Simulation summary

Within r2SCAN, Y2CrB6 [Pbam] is found to have a volume per atom of 10.6 A^3/atom.

Within r2SCAN+U, CsK2CrO4 [I-42m] is found to have a Cr local moment of 0.78 μ_B.

Cs₂AmCl₄ [I4/mmm, tetragonal] was studied in r2SCAN+rVV10, where its first-neighbor distance r(Am–Cl) equals 2.77 Å and its first-neighbor distance r(Cs–Cl) equals 3.36 Å.

V₄Rh [C2/m, monoclinic] was studied in r2SCAN, where its elastic stiffness constant C44 equals 80.3 GPa, its elastic stiffness constant C55 equals 88.3 GPa, its elastic stiffness constant C66 equals 85.5 GPa, its elastic stiffness constant C15 equals 4.9 GPa, its elastic stiffness constant C25 equals 0.2 GPa and its elastic stiffness constant C35 equals -2.4 GPa.

Li₂Mg₂TeO₆ [C2/m, monoclinic] was studied in r2SCAN, where its energy above the convex hull equals 52 meV per atom, its cohesive energy E_c equals 4.52 eV/atom, its density equals 4.14 g/cc and its ΔH_f (incl. SOC) equals -2.157 eV/atom.

Within r2SCAN, TiMn₄Pt₁₅ [P4/mmm, tetragonal] is found to have a bare plasma frequency ω_pl of 4.25 eV, a root mean square (RMS) electron velocity on the Fermi surface of 3.80 ×10⁵ m/s, a ρλ of 11.7 ×10⁻¹⁶ Ω m², a lowest free-carrier plasma energy of 3.82 eV, a maximum Drude plasma frequency of 4.46 eV and a ρλ product along the best axis of 10.7 ×10⁻¹⁶ Ω m².

TiNi₅Ge [P4/mmm, tetragonal] was studied in r2SCAN, where its average atomic basin volume of titanium from Bader analysis equals 8.9 Å^3, its average atomic basin volume of nickel from Bader analysis equals 12.4 Å^3 and its average atomic basin volume of germanium from Bader analysis equals 13.9 Å^3.

Within r2SCAN, Nb₂CrSi₂ [P4/mbm, tetragonal] is found to have a C_abs/V of a small sphere in water (400–700 nm) of 12 μm²/μm³ and a C_abs/V of a small sphere in water (700–1350 nm) of 3.7 μm²/μm³.

Within r2SCAN, C₁₀H₂₂PPt [P-1, triclinic] is found to have a band gap E_g neglecting spin-orbit coupling (r2SCAN) of 3.37 eV.

Within r2SCAN+rVV10, zirconium disulphide (ZrS₂) [P6₃/mmc, hexagonal] is found to have a 4d orbital population per Zr atom (occupied states) of 2.6, a 3p orbital population per S atom (occupied states) of 4.6 and a normalized first moment of the occupied S 3p projected density of states about the VBM of -2.30 eV.

Within r2SCAN, Ca₂MnN₃ [C2/c, monoclinic] is found to have an elastic stiffness constant C11 of 173 GPa, an elastic stiffness constant C12 of 39.9 GPa, an elastic stiffness constant C13 of 68.9 GPa, an elastic stiffness constant C22 of 215 GPa, an elastic stiffness constant C23 of 59.5 GPa and an elastic stiffness constant C33 of 228 GPa.

Mg₂AgIn₈ [P4/mmm, tetragonal] was studied in r2SCAN, where its ε_2^inter(0.5 eV) equals 147, its ε_2^inter(0.75 eV) equals 97, its ε_2^inter(1 eV) equals 63, its ε_2^inter(1.25 eV) equals 53, its ε_2^inter(1.5 eV) equals 38 and its ε_2^inter(2 eV) equals 16.

Within r2SCAN+rVV10, C₁₂H₁₁Cl₃N₃Ru [P-1, triclinic] is found to have an effective hole mass 3° away from the [101] direction of 8.6 mₑ, an effective mass of holes at 27° to the bc-plane normal of 13 mₑ and a hole effective mass at 4° from the normal to the ac plane of 46 mₑ.

Within r2SCAN, dialuminum trisulfide (Al₂S₃) [C2/m, monoclinic] is found to have a volume per atom of 18.0 A^3/atom.

Ba2AgZn3In4 [P-4m2] was studied in r2SCAN, where its 5p orbital population per Ba atom (occupied states) equals 6.0, its mean energy of the filled barium 5p states measured from the Fermi level equals -13.65 eV, its 4d orbital population per Ag atom (occupied states) equals 9.8, its mean energy of the filled silver 4d states measured from the Fermi level equals -4.95 eV, its 3d orbital population per Zn atom (occupied states) equals 10 and its mean energy of the filled zinc 3d states measured from the Fermi level equals -7.34 eV.

Ba₂Sr₃CaMg₂Si₄O₁₆ [P3m1, trigonal] was studied in r2SCAN, where its volume per atom equals 12.9 A^3/atom.

Within r2SCAN, CdRhPuO₆ [P-31c, trigonal] is found to have a net spin moment of 0.00 Bohr magnetons per atom.

Ni₂Pt₃Zn₄ [C2/m, monoclinic] was studied in r2SCAN, where its bare plasma frequency ω_pl equals 4.67 eV, its root mean square (RMS) electron velocity on the Fermi surface equals 5.34 ×10⁵ m/s, its ρλ equals 13.5 ×10⁻¹⁶ Ω m², its lowest free-carrier plasma energy equals 4.24 eV, its maximum Drude plasma frequency equals 5.29 eV and its ρλ product along the best axis equals 11.8 ×10⁻¹⁶ Ω m².

Within r2SCAN, CaMg₂Au₂Al₂ [R-3m, rhombohedral] is found to have a DOS(E_F) (with SOC) of 0.37 per eV per atom.

Within r2SCAN+rVV10, Ni₂RhSe₆ [C2/m, monoclinic] is found to have a Ni 3d PDOS at E_F (states/eV/Ni atom) of 0.17, a Rh 4d PDOS at E_F (states/eV/Rh atom) of 0.24 and a Se 4p PDOS at E_F (states/eV/Se atom) of 0.25.

Within r2SCAN+rVV10, KBrCl₆ [C2/m, monoclinic] is found to have an energy separation between the two highest valence bands of 0.01 eV.

Na₄NpSb₃Te₈ [R-3m, rhombohedral] was studied in r2SCAN+rVV10, where its average atomic basin volume of sodium from Bader analysis equals 10.2 Å^3, its average atomic basin volume of neptunium from Bader analysis equals 23.6 Å^3, its average atomic basin volume of antimony from Bader analysis equals 25.2 Å^3 and its average atomic basin volume of tellurium from Bader analysis equals 45.6 Å^3.

Within r2SCAN, ScNiZn₂ [F-43m, cubic] is found to have a first-neighbor distance r(Ni–Zn) of 2.66 Å, a first-neighbor distance r(Sc–Ni) of 2.66 Å and a first-neighbor distance r(Sc–Zn) of 2.66 Å.

Within r2SCAN, ZrRuZn11 [C2/m] is found to have an ε_2^inter(0.5 eV) of 87, an ε_2^inter(0.75 eV) of 63, an ε_2^inter(1 eV) of 45, an ε_2^inter(1.25 eV) of 36, an ε_2^inter(1.5 eV) of 25 and an ε_2^inter(2 eV) of 21.